formula, space group, system, functional, result
TiWO4, "I41md, no. 109", -, PBEsol+DMFT, largest long-lived d-shell local moment in the paramagnetic state 0.108 μB; maximum instantaneous local moment of a d shell 1.224 μB; ratio of the quasiparticle effective mass to the band mass 1.057
V2AuS4, Imm2, -, PBEsol+DMFT, largest long-lived d-shell local moment in the paramagnetic state 0.478 μB; maximum instantaneous local moment of a d shell 1.847 μB; ratio of the quasiparticle effective mass to the band mass 1.526
Cu3HgCo4S8, R-3m, -, PBEsol+DMFT, largest long-lived d-shell local moment in the paramagnetic state 0.186 μB; maximum instantaneous local moment of a d shell 1.302 μB; ratio of the quasiparticle effective mass to the band mass 1.269
Rh3Cr, "Pm-3m, no. 221", -, PBEsol+DMFT, largest long-lived d-shell local moment in the paramagnetic state 1.962 μB; maximum instantaneous local moment of a d shell 2.816 μB; ratio of the quasiparticle effective mass to the band mass 2.821
CsCl-type CoSi, Pm-3m, "In substituting for Co, 12.5% In", PBEsol+DMFT, largest long-lived d-shell local moment in the paramagnetic state 0.193 μB; maximum instantaneous local moment of a d shell 1.344 μB
VSnS4, C2/m, -, PBEsol+DMFT, largest long-lived d-shell local moment in the paramagnetic state 0.664 μB; maximum instantaneous local moment of a d shell 1.863 μB; ratio of the quasiparticle effective mass to the band mass 1.535
CaIrFeGe2, I-4m2, "(100) surface, 8.1 Å film", PBEsol+DMFT, largest long-lived d-shell local moment in the paramagnetic state 2.008 μB; maximum instantaneous local moment of a d shell 2.351 μB
Cu7LaO12, "Im-3, no. 204", "neutral Cu vacancy defect (6-fold site), calculated in a cell of 40 atoms", PBEsol+DMFT, largest long-lived d-shell local moment in the paramagnetic state 0.166 μB; maximum instantaneous local moment of a d shell 0.988 μB